Relaxed structures from a DFT study of Ir on Ti's site in TiO2 (P42/mnm)

They can include metastable forms, forms that only their symmetry keeps from distorting, and reference structures, such as a clean host or a free molecule. Many lattices were held, and may come from another functional. Learned potentials proposed many of the starting structures, and made any amorphous part.

A supercell with the defect (1 Ir, 96 O and 47 Ti atoms, charge +2, net moment 3 μB), relaxed in HSE06:
144
Lattice="0 9.1924 8.8595 9.1924 0 -8.8595 0 9.1924 -8.8595" pbc="T T T"
O 7.797 7.798 -14.781
O 8.297 5.493 -13.29
Ti 6.909 6.908 -13.265
O 5.492 8.298 -13.289
O 8.302 10.083 -13.295
O 7.792 7.792 -11.815
Ti 4.609 9.189 -11.812
O 6.004 10.599 -11.816
O 7.786 12.381 -11.815
O 8.297 5.491 -10.338
Ti 6.893 6.883 -10.325
O 5.492 8.296 -10.338
O 3.703 10.089 -10.333
O 8.302 10.084 -10.337
Ti 6.892 11.505 -10.337
O 5.487 12.898 -10.335
O 8.296 14.683 -10.334
O 7.782 3.196 -8.86
Ti 4.599 4.591 -8.856
O 5.997 5.995 -8.86
O 3.197 7.78 -8.86
O 7.789 7.788 -8.86
Ti 4.605 9.202 -8.857
Ti 9.191 9.192 -8.862
O 6.005 10.599 -8.859
O 7.786 12.381 -8.86
Ti 9.183 13.805 -8.856
O 8.305 0.887 -7.438
Ti 6.842 2.339 -7.388
O 5.486 3.706 -7.383
O 3.708 5.486 -7.384
O 8.296 5.491 -7.381
Ti 2.357 6.843 -7.385
Ti 6.899 6.885 -7.389
O 0.886 8.307 -7.439
O 5.491 8.297 -7.381
O 3.704 10.089 -7.385
O 8.301 10.084 -7.383
Ti 2.326 11.516 -7.353
Ti 6.887 11.503 -7.382
O 5.488 12.899 -7.384
O 8.297 14.682 -7.384
Ti 6.864 16.09 -7.345
O 6.011 1.403 -5.913
O 3.192 3.193 -5.9
O 7.791 3.182 -5.913
Ti 4.6 4.593 -5.869
Ti 9.188 4.595 -5.902
O 1.403 6.011 -5.913
O 6 5.999 -5.901
O 3.182 7.79 -5.913
O 7.792 7.792 -5.905
Ti 4.602 9.192 -5.909
O 1.395 10.586 -5.92
O 6.004 10.599 -5.903
O 3.191 12.383 -5.91
O 7.786 12.382 -5.904
Ti 4.6 13.795 -5.924
Ti 9.182 13.791 -5.909
O 6.001 15.195 -5.909
Ti 0.01 9.202 -5.804
Ti 6.9 6.91 -4.451
Ti 6.888 2.305 -4.432
O 0.895 3.699 -4.429
O 5.488 3.704 -4.428
O 3.704 5.487 -4.429
O 8.298 5.492 -4.43
Ti 2.303 6.88 -4.433
O 0.891 8.302 -4.436
O 5.493 8.297 -4.43
O 3.7 10.088 -4.429
O 8.301 10.083 -4.425
Ti 2.29 11.482 -4.407
Ti 6.88 11.497 -4.424
O 0.895 12.893 -4.43
O 5.488 12.897 -4.431
O 3.704 14.681 -4.431
Ti 2.305 16.081 -4.423
Ti 9.187 9.189 -3.06
O 3.191 3.19 -2.951
O 1.407 6.003 -2.956
O 6.001 6.002 -2.95
O 3.189 7.786 -2.956
Ti 4.581 9.189 -2.951
O 1.401 10.593 -2.955
O 3.193 12.385 -2.959
Ti 0.002 13.794 -2.952
Ti 4.595 13.791 -2.991
O 6 15.191 -2.959
Ti 0 4.593 -2.949
Ti 4.592 4.594 -2.937
O 7.798 7.799 -2.939
Ti 0.001 9.191 -2.899
O 6.011 10.595 -2.947
O 7.79 12.374 -2.947
O 1.402 15.204 -2.946
O 3.181 16.983 -2.946
Ti 2.326 2.307 -1.511
O 0.896 3.703 -1.475
O 3.705 5.486 -1.475
Ti 2.304 6.882 -1.473
Ti 6.864 6.877 -1.507
O 0.891 8.301 -1.477
O 5.489 8.296 -1.474
O 3.701 10.088 -1.478
Ti 2.29 11.502 -1.469
Ti 6.837 11.542 -1.472
O 0.897 12.894 -1.478
O 5.486 12.898 -1.476
O 3.707 14.678 -1.476
Ti 2.361 16.034 -1.467
O 8.305 10.078 -1.421
O 0.886 17.498 -1.419
Ir 0.001 -0.001 -0.002
O 1.373 1.374 -0.001
O 3.18 3.18 0.001
Ti 0.006 4.582 0.001
Ti 4.602 4.601 -0.001
O 1.406 6.005 0
O 6.011 6.012 -0.001
O 3.187 7.787 0
O 7.819 7.82 0
Ti 4.586 9.187 -0.001
O 1.404 10.597 0
O 5.996 10.604 0
O 3.196 12.389 0
O 1.412 15.189 0
O 0.897 3.703 1.475
O 3.706 5.487 1.475
Ti 2.3 6.881 1.48
O 0.89 8.302 1.476
O 5.49 8.296 1.474
O 3.701 10.088 1.479
Ti 2.295 11.504 1.468
O 0.896 12.894 1.479
Ti 0 9.195 2.894
O 1.406 6.004 2.956
O 3.188 7.786 2.956
Ti 4.578 9.2 2.958
O 1.4 10.593 2.955
O 0.89 8.302 4.435
O 3.7 10.087 4.429
Ti 2.277 11.486 4.408
O 1.394 10.586 5.922

A supercell with the defect (1 Ir, 96 O and 47 Ti atoms, charge +2, net moment 1 μB), relaxed in HSE06:
144
Lattice="0 9.1924 8.8595 9.1924 0 -8.8595 0 9.1924 -8.8595" pbc="T T T"
O 7.792 7.792 -14.76
Ti 9.169 9.171 -14.68
O 8.3 5.495 -13.282
O 5.496 8.301 -13.282
O 8.3 10.088 -13.274
Ti 6.926 6.927 -13.237
Ti 9.153 4.581 -11.816
O 7.792 7.792 -11.804
Ti 4.607 9.16 -11.812
O 5.996 10.605 -11.808
O 7.784 12.391 -11.807
O 8.297 5.486 -10.338
Ti 6.888 6.871 -10.321
O 5.485 8.3 -10.338
O 3.682 10.09 -10.326
O 8.302 10.086 -10.331
Ti 6.886 11.519 -10.348
O 5.487 12.901 -10.33
O 8.3 14.706 -10.328
O 7.789 3.186 -8.859
Ti 4.595 4.596 -8.859
O 5.998 5.998 -8.859
O 3.185 7.788 -8.86
O 7.785 7.785 -8.859
Ti 4.605 9.236 -8.86
Ti 9.18 9.182 -8.859
O 5.996 10.6 -8.859
O 7.789 12.392 -8.86
Ti 9.156 13.803 -8.861
O 8.305 0.894 -7.368
Ti 6.872 2.309 -7.397
O 5.488 3.707 -7.384
O 3.707 5.488 -7.384
O 8.298 5.486 -7.381
Ti 2.316 6.877 -7.399
Ti 6.884 6.878 -7.399
O 0.895 8.305 -7.369
O 5.485 8.299 -7.381
O 3.681 10.09 -7.393
O 8.302 10.086 -7.387
Ti 6.882 11.509 -7.372
O 5.487 12.901 -7.388
O 8.3 14.706 -7.39
Ti 2.338 11.524 -7.285
Ti 6.827 16.028 -7.317
O 6.008 1.405 -5.903
O 3.193 3.193 -5.906
O 7.792 3.189 -5.903
Ti 4.59 4.589 -5.904
Ti 9.154 4.589 -5.904
O 1.405 6.008 -5.903
O 6.004 6.004 -5.905
O 3.189 7.791 -5.903
O 7.792 7.792 -5.915
Ti 4.592 9.153 -5.905
O 1.407 10.599 -5.9
O 5.997 10.605 -5.911
O 3.193 12.385 -5.904
O 7.785 12.392 -5.913
Ti 4.602 13.791 -5.89
O 6 15.193 -5.904
Ti 6.926 6.924 -4.483
Ti 6.884 2.292 -4.428
O 5.487 3.708 -4.424
O 3.707 5.486 -4.423
O 8.3 5.496 -4.437
Ti 2.285 6.88 -4.431
O 0.895 8.299 -4.415
O 5.495 8.3 -4.437
O 3.7 10.087 -4.422
O 8.299 10.087 -4.445
Ti 2.271 11.459 -4.38
Ti 6.877 11.475 -4.43
O 0.894 12.893 -4.422
O 5.487 12.9 -4.436
O 3.708 14.679 -4.436
O 3.193 3.192 -2.955
Ti 4.598 4.601 -2.969
O 5.999 6 -2.955
O 7.792 7.792 -2.959
Ti 4.573 9.2 -2.952
Ti 9.166 9.169 -3.039
O 6.008 10.598 -2.957
O 3.193 12.385 -2.954
O 7.792 12.382 -2.956
Ti 0.03 13.784 -2.954
Ti 4.589 13.783 -2.955
O 1.404 15.2 -2.957
O 6.004 15.196 -2.954
O 3.189 16.983 -2.956
O 1.413 5.997 -2.948
O 3.2 7.785 -2.947
Ti 0.003 9.196 -2.898
O 1.403 10.595 -2.944
Ti 2.337 2.329 -1.576
O 0.897 3.682 -1.467
O 3.708 5.486 -1.471
Ti 6.827 6.835 -1.543
Ti 2.307 6.871 -1.487
O 0.893 8.301 -1.472
O 5.512 8.299 -1.47
O 3.709 10.09 -1.477
O 8.305 10.086 -1.491
Ti 2.304 11.501 -1.455
Ti 6.87 11.503 -1.462
O 0.898 12.903 -1.478
O 5.487 12.899 -1.476
O 3.708 14.681 -1.476
Ti 2.324 16.08 -1.462
O 0.896 17.497 -1.491
Ir 0.002 0.001 0
O 1.304 1.305 0
O 3.168 3.169 0
Ti 4.538 4.538 0
Ti 0.032 4.579 0.001
O 1.408 5.996 0
O 6.041 6.042 0
O 3.2 7.789 0
O 7.895 7.895 0
Ti 4.583 9.15 0.001
O 1.411 10.604 0
O 6.013 10.599 0
O 3.196 12.39 0
O 1.405 15.205 0
O 0.897 3.682 1.467
O 3.708 5.486 1.471
Ti 2.309 6.869 1.487
O 0.893 8.301 1.472
O 5.512 8.299 1.469
O 3.71 10.089 1.477
Ti 2.297 11.507 1.454
O 0.899 12.902 1.478
O 1.413 5.997 2.948
O 3.199 7.785 2.948
Ti 0.006 9.194 2.898
O 1.402 10.595 2.944
Ti 4.577 9.211 2.952
Ti 0.012 13.774 2.955
Ti 2.294 6.886 4.427
O 0.895 8.3 4.415
O 3.699 10.087 4.421
Ti 2.273 11.457 4.379
O 0.894 12.893 4.422
O 1.407 10.599 5.9
